Compound & System & Functional & Remark & Onset of the O K-edge absorption (where the cross-section reaches 0.25 Mb) [eV] & Centroid of the O K-edge absorption (over 528 to 548 eV) [eV] & Peak energy of the O K-edge absorption (1st of 4 peaks) [eV] & Peak energy of the O K-edge absorption (2nd of 4 peaks) [eV] & Peak energy of the O K-edge absorption (3rd of 4 peaks) [eV] & Peak energy of the O K-edge absorption (4th of 4 peaks) [eV] \\
\hline
amorphous InGaZnO4 (cooled at 270 K/ps) & O atom (neighbours Ga at 1.82 Å (which has 4 O), In at 2.02 Å (6 O), Zn at 2.06 Å (5 O)), defect-free, quenched sample 3, 1 eV broadening, energy scale calibrated to ZnO's measured peak & r2SCAN with a full core hole & such values missed their lab check; a learned potential made the glass & 531.76 & 538.54 & 533.2 & 535.1 & 539.7 & 545.5 \\